(102) GaAlSb2 surface in I-42d, no. 122 / r²SCAN+rVV10 / surface energy per unit area 0.73 J m⁻²
(2-1-12) La6Ir2Pt surface in P-31m, no. 162 / r2SCAN / surface energy per unit area 0.78 J m⁻²
(221) ScPtCu2 surface in P4/mmm, no. 123 / r2SCAN / surface energy per unit area 1.25 J m⁻²
CO2 in R-3c, (01-11) surface / r²SCAN+rVV10 / surface energy per unit area 0.13 J m⁻²
MgTaRh2 in P4/mmm, (102) surface / r2SCAN / surface energy per unit area 1.67 J m⁻²
(310) Gd3Pd6Al2 surface in Im-3m, no. 229 / r2SCAN / surface energy per unit area 1.44 J m⁻²
(10-10) Ta3Fe8Ga surface in P3m1, no. 156 / r2SCAN / surface energy per unit area 2.56 J m⁻²
Ta2Au in P42/mnm, (221) surface / r2SCAN / surface energy per unit area 2.44 J m⁻²
(11-22) LaMnSbO6 surface in P312, no. 149 / r²SCAN+U / surface energy per unit area 1.22 J m⁻²
(401) Bi2GeO5 surface in Cmc21, no. 36 / r²SCAN+rVV10 (remark: may be polar) / surface energy per unit area 1.05 J m⁻²
(0001) CsSbO3 surface in R-3, no. 148 / r²SCAN+rVV10 / surface energy per unit area 0.14 J m⁻²
Mn3Ni12Sb in P4/mmm, (113) surface / r2SCAN / surface energy per unit area 2.02 J m⁻²
(131) BaAg4Ga2 surface in Cmmm, no. 65 / r2SCAN / surface energy per unit area 0.79 J m⁻²
(110) Au2Al surface in Pnma, no. 62 / r2SCAN / surface energy per unit area 0.91 J m⁻²
CsTeF5 in Pbcm, (111) surface / r²SCAN+rVV10 / surface energy per unit area 0.19 J m⁻²
(123) AgCuZnSnTe4 surface in I-4, no. 82 / r²SCAN+rVV10 (remark: may be polar) / surface energy per unit area 0.50 J m⁻²